DFT results

Calculations on the recoil ejection of Br from the surface of Si(100)-(2×1):H surface (one H per dimer atom) after substitution of Br for H at 3.4 sites/nm² (Br knocked outward at 0° to the surface normal, no atom higher, 1 Br-Si bond to the substrate, 1.18 nm² supercell at 0 K) with r2SCAN molecular dynamics (remark: not checked against measurements) yield an estimated outward translational energy of the desorbed Br atom after a recoil of 5.018 eV of 0.17 eV and an estimated outward translational energy of the desorbed Br atom after a recoil of 5.409 eV of 0.70 eV.